First-principles data

1. Pt/Ge(100)-p(2×2) (single adatom, clean surface with buckled dimers), surface reactions not excluded: rev-vdW-DF2 (remark: the same calculation in r2SCAN+rVV10 missed its lab check; an atom lies within the surface; it reacts with the surface, and a lower structure may well be missing; the program warned about an electronic state) binding energy relative to the free atom (positive = bound) 5.12 eV
2. a single Mg adatom on bare cubic TaN(100), distorted, unreacted with the surface: r²SCAN+rVV10 (remark: this method missed its lab check; the slab's magnetism may be an artefact; a soft, vacancy-free slab, unlike the real crystal) binding energy relative to the free atom (positive = bound) 1.33 eV
3. single W adatom on 1L-MoS2, before reaction with the surface: HSE06+D3(BJ)//r²SCAN+rVV10 (remark: the same calculation in r2SCAN+rVV10 missed its lab check; rests on an intact structure that is metastable against reacting with the surface) binding energy relative to the free atom (positive = bound) 2.06 eV
4. Ru/Si(100)-p(2×2) (single adatom, clean surface with buckled dimers), surface reactions not excluded: rev-vdW-DF2 (remark: the same calculation in r2SCAN+rVV10 missed its lab check; it reacts with the surface, and a lower structure may well be missing) binding energy relative to the free atom (positive = bound) 5.39 eV
5. single Ir adatom on α-cristobalite SiO2(101) with 4.9 single silanols per nm², before reaction with the surface: r²SCAN+rVV10 (remark: this method missed its lab check; may include a change of the surface itself; rests on an intact structure that is metastable against reacting with the surface) binding energy relative to the free atom (positive = bound) 1.31 eV
6. a single W adatom on Ru(0001), unreacted with the surface: DFT (PBEsol) (remark: the same calculation in r2SCAN+rVV10 missed its lab check) binding energy relative to the free atom (positive = bound) 7.65 eV
7. one Pt adatom on F/TiN(111) (θ_F = 1 ML, F on the sites of the next N layer), surface reactions not excluded: DFT (PBEsol) (remark: the same calculation in r2SCAN+rVV10 missed its lab check; it reacts with the surface, and a lower structure may well be missing; the program warned about an electronic state; an idealized termination) binding energy relative to the free atom (positive = bound) 3.77 eV
8. Cu/GaAs(110) (single adatom, bare surface), before reaction with the surface: HSE06+D3(BJ)//r²SCAN+rVV10 (remark: the same calculation in r2SCAN+rVV10 missed its lab check) binding energy relative to the free atom (positive = bound) 2.12 eV
9. Mo/GaN(10-10) (single adatom, bare surface), before reaction with the surface: DFT (PBEsol) (remark: the same calculation in r2SCAN+rVV10 missed its lab check) binding energy relative to the free atom (positive = bound) 3.34 eV